{"compound": "trigonal Ca2Pd6Sn", "space_group": "P-3, #147", "system": "neutral O interstitial, 27-atom cell, from the pure elements", "method": "TM", "remark": "doubtful: it includes the strain energy of another functional's geometry", "E_f [eV]": -1.6}
{"compound": "hexagonal Mg4Pt2GaSi", "space_group": "P-6m2, #187", "system": "neutral Ga antisite on the Mg site (next to 3 Ga, 4 Mg and 4 Pt), 32-atom cell, from the pure elements", "method": "hybrid DFT (HSE06)", "remark": "doubtful: it includes the strain energy of another functional's geometry", "E_f [eV]": 0.5}
{"compound": "LaNiAgSi2", "space_group": "P4/nmm", "system": "neutral Ni vacancy, 30-atom cell, from the pure elements", "method": "r2SCAN+rVV10", "E_f [eV]": 2.3}
{"compound": "trigonal WMoCu2Al8", "space_group": "P312, #149", "system": "neutral Mo antisite on the Cu site (next to 9 Al and 3 W), 36-atom cell, from the pure elements", "method": "hybrid DFT (HSE06)", "remark": "doubtful: it includes the strain energy of another functional's geometry", "E_f [eV]": -2.0}